When an In atom (bonded to 5 O and 1 H; to 6 O without the defect; 2.05 Å from the defect) at an O vacancy holding two H (charge +2; as one H on metal and a hydroxyl; the missing O was bonded to 1 In, 1 Ga and 2 Zn; nearest metals Ga at 1.8 Å, In at 2.1 Å, Zn at 2.4 Å, Zn at 2.5 Å and In at 3.5 Å) in amorphous InGaZnO$_{4}$ generated with a cooling rate of 270 K/ps is calculated with r²SCAN (remark: not checked against measurements; a learned potential made the glass; without the cell's charged background, about 0.2 eV higher per unit of positive charge; with the core hole its sign may differ), the initial-state In 1s core-level binding energy shift relative to the In average in the defect-free film is 0.45 eV and the In 1s binding energy shift in the initial-state approximation, relative to the same atom without the defect is 0.58 eV. We ran RPBE on an adsorbed tungsten atom on the (310) facet of bcc tungsten (ideal cut) (remark: not checked against measurements) and found that its formation energy, with the bulk as the reference state is 0.25 eV. We ran vdW-DF2 on HF on the clean WC(0001) surface, W-terminated (coverage 1.14 per nm², intact) (remark: the same calculation in r2SCAN+rVV10 missed its lab check) and found that its E$_{ad}$ (negative values indicate attraction to the surface) is -0.25 eV. We ran ωB97M-V//r2SCAN+rVV10 on CO2 adsorbed on Si(100)-(2×1), with one H on each dimer atom (coverage 0.85 per nm², reacted: 1 of its O on 1 Si, its C on 1 Si, inserted into a surface bond, and in the surface 1 Si-Si bond opened) (remark: not checked against measurements; other products may be lower) and found that its energy of reactive adsorption from the gas phase, negative for exothermic adsorption is -0.40 eV. We ran r²SCAN on oxygen-site arsenic (AsO) in monoclinic hafnium oxide [P2$_{1}$/c, No. 14] (on the O site with 4 Hf neighbours at a mean 2.20 Å, net spin 0 μB at charge +5 and 1 μB at charge +4, in a metastable form at charge +5) (remark: it has rearranged away from the named sites; one charge is never the lowest (negative U); an unsure charge correction; such values missed their lab check) and found that its 0 K emission peak width (FWHM) for capture of a CBM electron by the +5 charge state is 0.56 eV. When an interstitial aluminum atom (Al$_{\mathrm{i}}$) in B-tantalum pentoxide is calculated with DD-RSH-CAM (remark: a lower state may be missing; this method missed its lab check on levels), the emission bandwidth at room temperature for hole capture by a center of charge +2 is 0.73 eV. We ran r2SCAN on r2SCAN+rVV10 geometries on a surface O atom (bonded to H and 2 Al, and to Hf of the adsorbate; donating 2 H bonds to O; 0.2 Å above the adsorbate-free surface's top heavy atom) beside intact adsorbed Hf(OEt)4 on hydroxylated α-Al2O3(0001), with 15.3 bridging OH per nm² (coverage 0.73 per nm²) and found that its net Bader charge of the oxygen atom in the ground state is -1.49 e and its atoms-in-molecules (AIM) charge on O with the core vacancy present and its charge counted is -0.94 e. We ran r2SCAN+rVV10 on a freestanding (010)-oriented monoclinic Hf$_{0.5}$Zr$_{0.5}$O$_{2}$ (P21/c) thin film with a thickness of 6 cation layers (Hf and Zr in alternate planes, with 1 × (3 O replaced by 2 N) on each face per 27 Å² cell) (remark: not checked against measurements; the k-mesh can miss a band edge) and found that its E$_{vac}$ − E$_{CBM}$(bulk) at the surface with the higher vacuum level is 3.93 eV and its χ (bulk CBM, lower-E$_{vac}$ side) is 1.85 eV. When the reaction cyclo[CH2CH2CHCHCH]* → CpH* + H* on Al-terminated θ-CuAl2(001) is calculated with rev-vdW-DF2 (remark: not checked against measurements), the reaction energy with each species adsorbed separately is 0.36 eV. We ran PBEsol on Li [Im-3m] (r2SCAN structure) and found that its G/A (ballistic) across (001) is 0.775 ×10¹⁵ S/m², its G/A (ballistic) across (110) is 0.769 ×10¹⁵ S/m² and its G/A (ballistic) across (111) is 0.794 ×10¹⁵ S/m². We ran HSE06-D3(BJ)//r2SCAN+rVV10 on MoOF4 adsorbed on a full inhibitor layer of (dimethylamino)trimethylsilane (bound by SiMe3(NMe2) + H* → SiC3H9* + C2H7N; 2.8 per nm²), less one molecule per cell, on amorphous SiO$_{2}$ with 4.1×10¹⁴ OH/cm² (1.45 nm² cell) (remark: not checked against measurements; one patch of a glass that a learned potential made; the slab has a lower form) and found that its non-dissociative adsorption energy (negative if bound) is -0.79 eV. We ran HISS on an O vacancy near the interface of amorphous SiO2 on amorphous InGaZnO4 (5.3 Å into the amorphous InGaZnO4 from interface 2, at a site bonded to 2 In + 2 Zn, Fermi level at the VBM of amorphous InGaZnO4, against O2 molecules) (remark: one site in one model; not converged with the cell's size; a lower structure may be missing; not checked against measurements) and found that its formation energy of the defect with charge q = +2 is -3.63 eV. When an interstitial nickel atom (Ni$_{\mathrm{i}}$) in wurtzite cadmium selenide is calculated with r2SCAN+rVV10, the Q$_{Bader}$(Ni), q = +2 is 0.63 e, the Q$_{Bader}$(Ni), q = +1 is 0.36 e and the Q$_{Bader}$(Ni), q = 0 is 0.10 e. We ran r²SCAN on B impurity at the (10-11) symmetric tilt boundary with [1-210] tilt axis in hexagonal close-packed Ru (one solute atom per 0.66 nm²) (remark: this method missed its lab check) and found that its segregation energy at the most stable site, relative to an interstitial site in bulk Ru (negative = favorable segregation) is -0.52 eV. We ran HSE06 on r2SCAN geometries on an O atom (bonded to 2 In and 2 Zn; 2.59 Å from the defect) at an O vacancy holding one H (charge +1; as H on metal; the missing O was bonded to 2 In and 1 Zn; nearest metals In at 1.8 Å, Zn at 1.9 Å, In at 2.1 Å, In at 3.3 Å and Zn at 3.4 Å) in amorphous In-Ga-Zn oxide (In:Ga:Zn = 3:1:1) (remark: such values missed their lab check; a learned potential made the glass; includes a lasting rearrangement of the glass; the sign means little, as η is near 1) and found that its ¹⁷O C_Q is 2.47 MHz. We ran PBEsol on a single Sn atom adsorbed on Mo(110) (remark: the same calculation in r2SCAN+rVV10 missed its lab check on barriers) and found that its lowest hopping diffusion barrier is 0.426 eV. We ran transition-state theory on rev-vdW-DF2//r2SCAN+rVV10 on the reaction Ru(cymene)(chd) → Ru(cymene)* + chd (Ru(cymene)(chd) = (1,3-cyclohexadiene)(p-cymene)ruthenium) on AlN(0001), with NH2 on three in four of the top Al atoms and NH3 on the rest (1.00 nm² cell, gas at 10 Pa) (remark: this method missed its lab check on sticking probabilities; a lower path may exist; an upper limit; crowded by its periodic images; from a constrained structure, not a true saddle; the polar slab has an unscreened field; with estimated vibrations) and found that its E$_{a}$(from adsorbed state, 250 °C) in the Arrhenius rate law is 2.73 eV and its log10 of the rate constant from the adsorbed state in s⁻¹ at 250 °C is -14.4. We ran transition-state theory on rev-vdW-DF2//r2SCAN+rVV10 on the reaction [C4H12NSi]* + Ru(tmm)(CO)3 → [C4H12NSi]Ru(tmm)(CO)2* + CO (Ru(tmm)(CO)3 = tricarbonyl(trimethylenemethane)ruthenium) at a full inhibitor layer of bis(dimethylamino)dimethylsilane (bound by SiMe2(NMe2)2 + H* → SiC4H12N* + C2H7N; 1.9 per nm²) on amorphous RuO$_{2}$ film on Ru(0001) bearing 3.8 OH/nm² (model of the native oxide on Ru) (1.57 nm² cell, gas at 10 Pa) (remark: not checked against measurements; an unconfirmed saddle; its electronic state is in doubt; one patch of a glass that a learned potential made; with estimated vibrations) and found that its base-10 logarithm of the per-site net rate in s⁻¹ at 150 °C, assuming no competing reactions is -20.0, its base-10 logarithm of the per-site net rate in s⁻¹ at 250 °C, assuming no competing reactions is -16.4 and its base-10 logarithm of the per-site net rate in s⁻¹ at 350 °C, assuming no competing reactions is -13.9. We ran rev-vdW-DF2 on *MoI$_{4}$ → *MoI$_{3}$ + *I on t-MoSi$_{2}$(112) (tetragonal phase, Si-terminated) (remark: this method puts whole depositions too far uphill) and found that its reaction energy with each species adsorbed separately is -1.92 eV. When the reaction OH(surface) + 1/2 F2(g) → F(surface) + 1/2 O2(g) + 1/2 H2(g) on GaN(0001) surface with 3/4 ML OH and 1/4 ML H$_{2}$O atop Ga, after substitution of F for 2.9 OH per nm² (1.05 nm² cell) is calculated with RPBE//r2SCAN+rVV10 (remark: not checked against measurements; the polar slab has an unscreened field; the starting surface has a lower form), the mean reaction energy between zero coverage and this coverage is -0.75 eV. When the gas-phase reaction Se(SH)2 → Se(SH) + SH is calculated with a collision-limit estimate on ωB97M(2)//PBE0-D3(BJ) (remark: not checked against measurements), the log10 k$_{∞}$ (s⁻¹), upper bound, 200 °C is -6.2, the log10 k$_{∞}$ (s⁻¹), upper bound, 300 °C is -2.1 and the log10 k$_{∞}$ (s⁻¹), upper bound, 400 °C is 0.8. When an isolated pair of neutral Ne and Te atoms (lowest electronic state found, head-on collision, by centre-of-mass energy) is calculated with scalar-relativistic MP2 (remark: not checked against measurements), the internuclear separation at closest approach for E = 1000 eV is 0.502 Å and the internuclear separation at closest approach for E = 3000 eV is 0.3334 Å. We ran r2SCAN ΔSCF on a Zn atom (with a share of the trapped electrons; neighbours O at 1.96, 2.00 and 2.15 Å; nearest metal Zn at 2.60 Å; 1.76 Å from the defect) at an O vacancy holding one H (charge -1; as H on metal; the missing O was bonded to 1 In and 3 Zn; nearest metals Zn at 1.5 Å, Zn at 1.8 Å, In at 2.0 Å, Zn at 2.5 Å and Zn at 3.1 Å) in amorphous oxide of In and Zn in the atomic ratio 1:3 (remark: not checked against measurements; a learned potential made the glass; it may ionize in a larger cell; metals trap two of the electrons, and in HSE06 such forms are almost never as stable as charge +1; without the cell's charged background, about 0.2 eV higher per unit of positive charge) and found that its zinc 2p core-level binding energy minus its mean value in the film without defects is 0.19 eV. We ran ωB97X-D3(BJ) on gaseous Cr(CO)5⁻ (doublet, anion of: pentacarbonylchromium) and found that its shortest Cr–C bond length (central atom to ligand) is 1.809 Å, its max. central atom-ligand distance d(Cr-C) is 1.874 Å, its narrowest C–Cr–C angle is 89 deg and its widest C–Cr–C angle is 170 deg.